DFT results

[HSE06] 3C-SiC [F-43m], point defect Ir(Si), 3C polytype, charge 0, spin 1/2, about Cs symmetry, nucleus: C with 4 Si at 1.88 to 1.89 Å, 4.77 Å from the atom with the most spin, mean of 2 alike, the 4th highest in isotropic coupling's size of 4 such (remark: probably depends on the cell's size): isotropic ¹³C hyperfine coupling constant = 10.9 MHz, b(¹³C) (where A∥ = a + 2b) = 0.69 MHz, atomic spin population (Voronoi partitioning) = 0.008 electrons, net s-electron spin within the atom's projector augmented-wave sphere = 0.002 electrons, l = 1 component of the spin population in the atom's PAW sphere = 0.003 electrons
[HSE06] C [Fd-3m], Ge on C's site next to N on C's site, charge 0, spin 1/2, about Cs symmetry, nucleus: C with 4 C at 1.54 to 1.55 Å, 2.52 Å from the atom with the most spin, mean of 2 alike: isotropic ¹³C hyperfine coupling constant = 12.1 MHz, b(¹³C) (where A∥ = a + 2b) = 1.23 MHz, atomic spin population (Voronoi partitioning) = 0.009 electrons, net s-electron spin within the atom's projector augmented-wave sphere = 0.002 electrons, l = 1 component of the spin population in the atom's PAW sphere = 0.005 electrons